DFT results

[ωB97X-D3(BJ)] reactant complex (RC) for the ligand-exchange reaction PtCl2(CO)2 + SiH2I2 → PtClI(CO)2 + SiH2ClI in the gas phase, S = 0: length of the Pt–Cl bond that is cleaved in the reaction = 2.29 Å, Mayer bond order (MBO) of the Pt–Cl bond cleaved during the reaction = 0.80, length of the Si–I bond that is cleaved in the reaction = 2.42 Å, Mayer bond order (MBO) of the Si–I bond cleaved during the reaction = 1.14, r(Pt–I) for the bond made in the reaction = 3.98 Å, Mayer bond order (MBO) of the Pt–I bond created during the reaction = 0.04